Calculated properties

crystal, space group, case, functional, result
rutile GeO2, P42/mnm, P on O's site, r2SCAN, "distance from the P atom to its nearest neighbour, Ge (charge -1) 2.09 Å; displacement of the P atom from the lattice site (charge -1) 0.55 Å"
diamond-cubic germanium, "Fd-3m, #227", P_{i}, DD-RSH-CAM, "distance from the P atom to its nearest neighbour, Ge (charge +1) 2.22 Å; distance from the P atom to its nearest neighbour, Ge (charge 0) 2.22 Å; distance from the P atom to its nearest neighbour, Ge (charge -1) 2.20 Å"